Computed values

When La6AlCrO2 (space group Fm-3m) is calculated with DFT-HSE06 (remark: doubtful: it includes the strain energy of another functional's geometry), the ΔH_mix relative to La3AlO (Pm-3m) and La3CrO (Pm-3m) is 11.14 meV/atom.